We ran PBEsol on cubic TiSiO₄ [F4̄3m] (remark: doubtful: it includes the strain energy of another functional's geometry) and found that its E_form is -2.87 eV per atom.
We ran MACE-MPA-0 (machine-learned potential) on orthorhombic TiHf₂NbS₈ (titanium hafnium niobium sulfide) [Cmm2] and found that its E_form is -1.22 eV per atom.
When Zr2Ta2Si3Ge [Pm] is calculated with PBE, the E_form is -0.37 eV per atom.
When V₂CP MAX phase is calculated with PET-OMAD-S (machine-learned potential), the E_form is -0.80 eV per atom.
We ran SevenNet-0 (machine-learned potential) on tetragonal Ag₂HgSiTe₄ [I4̄2m] and found that its E_form is -0.13 eV per atom.
We ran MACE-MPA-0 (machine-learned potential) on tetragonal KNbO₂S [P4mm] and found that its E_form is -2.04 eV per atom.
When SnGeSb2Te5 [R3m] is calculated with rev-vdW-DF2, the E_form is -0.14 eV per atom.
When monoclinic YScGa₂N₄ (yttrium scandium gallium nitride) [Cm] is calculated with PBEsol (remark: doubtful: it includes the strain energy of another functional's geometry), the E_form is -0.97 eV per atom.
We ran PET-OMat-S (machine-learned potential) on orthorhombic Zr₂CSi [Pmmn] and found that its E_form is -0.69 eV per atom.
When monoclinic SnGeSi [Cm] is calculated with r2SCAN (remark: doubtful: it includes the strain energy of another functional's geometry), the E_form is 0.09 eV per atom.
We ran TPSS on WMoCo6 [P-6m2] (remark: doubtful: it includes the strain energy of another functional's geometry) and found that its E_form is -0.07 eV per atom.
We ran SevenNet-l3i5 (machine-learned potential) on tetragonal Mg₆S₃Se₂Te [P4/mmm] and found that its E_form is -1.18 eV per atom.
When monoclinic PtPdNi₂Si₄ (platinum palladium nickel silicide) [Pm] is calculated with LDA (remark: doubtful: it includes the strain energy of another functional's geometry), the E_form is -0.60 eV per atom.
When SiGe [Pmm2] is calculated with optB88-vdW, the E_form is 0.03 eV per atom.
When hexagonal ReFe₉ intermetallic [P6̄m2] is calculated with PET-OMat-S (machine-learned potential), the E_form is 0.12 eV per atom.
We ran PET-MAD-S 1.6 (machine-learned potential) on Ta2SnPbS4 [P-6m2] and found that its E_form is -1.00 eV per atom.
We ran rVV10 on trigonal NiCu₂Al₆ intermetallic [P3̄m1] (remark: doubtful: it includes the strain energy of another functional's geometry) and found that its E_form is -0.27 eV per atom.
When C15 TaCo2 [Fd-3m] is calculated with PBE, the E_form is -0.20 eV per atom.
When trigonal GeBiSb₃S₇ [P3m1] is calculated with LDA, the E_form is -0.37 eV per atom.
When rhombohedral LiAgF₃ (lithium silver fluoride) [R3c] is calculated with PET-MAD-S 1.6 (machine-learned potential), the E_form is -2.01 eV per atom.
We ran PBE on wurtzite BeTe [P63mc] and found that its E_form is -0.36 eV per atom.
When trigonal Fe₂AlF₉ (iron aluminum fluoride) [P3̄m1] is calculated with PBE+U, the E_form is -3.07 eV per atom.
We ran PBEsol on MgPbZr2O6 [Pmm2] and found that its E_form is -2.70 eV per atom.
When trigonal SnMoS₄ (tin molybdenum sulfide) [P3m1] is calculated with SevenNet-0 (machine-learned potential) (remark: doubtful: it includes the strain energy of another functional's geometry), the E_form is -0.48 eV per atom.
We ran PBE on rhombohedral ordered Sn₀.₂Ge₀.₇Si₀.₁ [R3m] and found that its E_form is 0.06 eV per atom.
When Ni3Pd [P-6m2] is calculated with PBE, the E_form is 0.09 eV per atom.
We ran PBE on FeTaO4 [F222] and found that its E_form is -2.17 eV per atom.
When tetragonal Mg₂SnZnO₄ (magnesium tin zinc oxide) [I4mm] is calculated with PBEsol, the E_form is -1.92 eV per atom.
Measurements on WC (P-6m2) find a formation enthalpy of -38 kJ/mol (298 K). When delta-WC is calculated with PBEsol, the E_form is -0.24 eV per atom.
When trigonal B₃InN₂As₂ [P3m1] is calculated with r2SCAN (remark: doubtful: it includes the strain energy of another functional's geometry), the E_form is 0.10 eV per atom.
When monoclinic Cu₂PbO₂ (copper lead oxide) [C2/c] is calculated with r2SCAN (remark: doubtful: it includes the strain energy of another functional's geometry), the E_form is -0.77 eV per atom.
When Lu3TaO7 [Cmmm] is calculated with PBEsol (remark: doubtful: it includes the strain energy of another functional's geometry), the E_form is -3.41 eV per atom.